| Compound | Symmetry | Theory | Result |
|---|---|---|---|
| triclinic BaBi₆O₄(PO₄)₄ | P-1 | DFT-r2SCAN | nearest neighbours (P–O) 1.53 Å; nearest neighbours (Bi–O) 2.13 Å; nearest neighbours (Ba–O) 2.68 Å |
| triclinic Sr₄Zr₄O₁₁ | P1 | DFT-r2SCAN | nearest neighbours (Zr–O) 2.07 Å; nearest neighbours (Sr–O) 2.52 Å |
| monoclinic PtSnS₄ | P2/m | r2SCAN+rVV10 | nearest neighbours (Pt–S) 2.40 Å; nearest neighbours (Sn–S) 2.54 Å |
| cubic CsPbF3 | Pm-3m | DFT-r2SCAN | nearest neighbours (Pb–F) 2.42 Å; nearest neighbours (Cs–F) 3.42 Å |